Calculated properties

When V3Mo(PO4)6 [P1, no. 1] is calculated with r2SCAN+U and HSE06 (remark: signs depend on the cell's orientation), the piezoelectric stress coefficient (e21) is 0.09 C/m², the piezoelectric stress coefficient (e22) is 0.04 C/m², the piezoelectric stress coefficient (e23) is 0.03 C/m², the piezoelectric stress coefficient (e24) is -0.07 C/m², the piezoelectric stress coefficient (e25) is -0.09 C/m² and the piezoelectric stress coefficient (e26) is -0.08 C/m².